Compound & Symmetry & Method & Remark & Highest-frequency Γ mode without LO–TO splitting [cm⁻¹] \\
\hline
ZnCaAs & C2/m & GGA-PBEsol & without LO-TO splitting & 228 \\
PbMg$_{2}$F$_{6}$ & P-31m & GGA-PBEsol & without LO-TO splitting & 454 \\
Ti$_{2}$Hf$_{3}$C$_{5}$ & Immm & GGA-PBEsol & without LO-TO splitting & 679 \\
Hf3PTe3 & P21/m & SevenNet-0 (machine-learned potential) & without LO-TO splitting & 335 \\